First-principles data

With r²SCAN+rVV10, we obtain for Bi₁₄PdBr₁₆ [No. 2] an electron effective mass of 2.40 m₀.
With r²SCAN+rVV10, we obtain for CsK₂AgS₂ [No. 58] an electron effective mass of 0.58 m₀.
Calculations on Sr(SeH)Br [No. 12] with r²SCAN+rVV10 yield an electron effective mass of 0.62 m₀.
With DFT-r2SCAN, we obtain for CuMgF5 [Immm] an electron effective mass of 2.80 m₀.
Calculations on Rb₃Dy₂TmS₆ [No. 12] with r²SCAN+rVV10 yield an electron effective mass of 0.53 m₀.
Calculations on K₃La₂InS₆ [No. 12] with r²SCAN+rVV10 yield an electron effective mass of 0.82 m₀.
With r²SCAN+rVV10, we obtain for Tl₂SeBr₂Cl₄ [No. 87] an electron effective mass of 0.51 m₀.
Calculations on CsCuS₃ [No. 15] with r²SCAN+rVV10 yield an electron effective mass of 0.88 m₀.
Calculations on SrV4O10 [P-1] with r²SCAN+U yield an electron effective mass of 12.00 m₀.
With r²SCAN+rVV10, we obtain for K₂Tl₂SnCl₆ [No. 12] an electron effective mass of 0.64 m₀.
Calculations on CaGeO₃ [No. 15] with DFT-r2SCAN yield an electron effective mass of 0.45 m₀.
With r²SCAN+rVV10, we obtain for CuInCl₄ [No. 82] an electron effective mass of 0.49 m₀.
With DFT-r2SCAN, we obtain for Ag2MgNpS4 [P2/m] an electron effective mass of 4.80 m₀.
With DFT-r2SCAN, we obtain for Rb₃(B₁₂H₁₂)Br [No. 166] an electron effective mass of 0.44 m₀.
Calculations on CsRbCo₂Br₈ [No. 2] with r²SCAN+U+rVV10 yield an electron effective mass of 28.00 m₀.
With r²SCAN+rVV10, we obtain for C₁₆H₂₆Co₂O₄P₂ [No. 2] an electron effective mass of 3.70 m₀.